DFT results

[r2SCAN meta-GGA] La₂NF (R3̄m): real part ε1 of the complex permittivity for 633 nm light = -7.0, imaginary relative permittivity (2nk) at 633 nm = 5.2